Simulation summary

crystal, case, theory, remark, result
α-cristobalite SiO2(101) with 4.9 single silanols per nm², "band of the bend of OH bonded to Ru and Si (mixed with the bend of CH bonded to two C and Ru; one mode per cell) at the reacting site after the step Ru(chd)(CO)3 → Ru(chd)(CO)2* + CO (chd = 1,3-cyclohexadiene), 1.6 nm² cell", r2SCAN+rVV10, not checked against measurements; the product may have lower forms, "infrared intensity I⊥ (per cell, field perpendicular to the surface plane) 48 km/mol"
amorphous InGaZnO4 with 6.9 OH per nm², "band of the symmetric Si-Cl stretch of Cl bonded to Si (mixed with the Si-Si stretch of Si bonded to three Cl and Si; the highest in wavenumber of 3 such; one mode per cell) at the reacting site before the step O-H* + O-Si(SiCl3)Cl2* → (O)2Si(SiCl3)Cl* + HCl (earlier: Si2Cl6 binds at O-H and loses Cl as HCl; SiCl3 = trichlorosilyl), 1.2 nm² cell", PBEsol, "not checked against measurements; one small patch, and a learned potential made the glass", "infrared intensity I⊥ (per cell, field perpendicular to the surface plane) 1.5 km/mol"
β-Si3N4(0001) with NH2 and NH coverages of 6.0 and 6.0 nm⁻², "band of the Si-N stretch of NH2 bonded to Si (mixed with the motion of the slab's own bonds; 6 modes per cell) at the reacting site after the step N-H* + MoF6 → N-MoF5* + HF, 1.5 nm² cell", PBEsol, "not checked against measurements; other bonds also changed, which the equation doesn't show; the product may have lower forms; rough, from few k-points", in-plane IR intensity per cell (x + y) 820 km/mol
otherwise uncovered (001) face of silicon in its 2×1 reconstruction, "band of the bend of SiH bonded to two Ge and Si (the lower in wavenumber of 2 such; one mode per cell) at the reacting site after the step SiH2* → SiH* + H* (bridging neighbouring atoms of two dimers in one row (Ge and Ge)), 2.4 nm² cell", r2SCAN+rVV10, not checked against measurements; the product may have lower forms, "infrared intensity I⊥ (per cell, field perpendicular to the surface plane) 0.0 km/mol"
"Ru(0001) with 0.25 ML of O in hcp hollows, (2×2)", "band of the Ti-Cl stretch of Cl bonded to Ti (one mode per cell) at the reacting site after the step TiCl4 → TiCl3* + Cl*, 1.0 nm² cell", PBEsol, not checked against measurements; the product may have lower forms, "infrared intensity I⊥ (per cell, field perpendicular to the surface plane) 39 km/mol"
clean Rh(111) surface, "band of the skeletal bend at C bonded to Ni and O (mixed with the skeletal bend at Ni bonded to three C and three Rh; 2 modes per cell) at the reacting site after the step Ni(CO)4 → Ni(CO)3* + CO*, 1.0 nm² cell", PBEsol, not checked against measurements; the product may have lower forms, "infrared intensity I⊥ (per cell, field perpendicular to the surface plane) 0.2 km/mol"
"(2×1)-O on Mo(110), 0.5 ML, threefold hollow adsorption", "band of the umbrella of CH3 bonded to N (mixed with the antisymmetric deformation of CH3 bonded to N; 2 modes per cell) at the reacting site after the step SiMe3(NMe2) → SiMe3* + NMe2*, 1.1 nm² cell", rev-vdW-DF2, not checked against measurements; the product may have lower forms, "infrared intensity I⊥ (per cell, field perpendicular to the surface plane) 0.3 km/mol"
hydroxylated m-HfO2(-111) with 2.3 terminal and 2.3 bridging OH groups per nm², "band of the bend of OH bonded to two Hf (the 2nd highest in wavenumber of 4 such; one mode per cell) at the reacting site after the step O-HfCl3* + H2O → O-HfCl2(OH)* + HCl (earlier: HfCl4 binds at O-H and loses Cl as HCl), 1.3 nm² cell", PBEsol, "not checked against measurements; the product may have lower forms; rough, from few k-points", in-plane IR intensity per cell (x + y) 270 km/mol